Simulation summary

2H-WS2 (space group P63/mmc) was studied in HSE06 with spin-orbit coupling where it matters, over all directions, where its mean electron mass equals 0.54 electron masses.
Within r²SCAN, the (21-30) surface of Mg3N2 (space group P6_3/mmc) is found to have a surface energy of 1.48 J/m².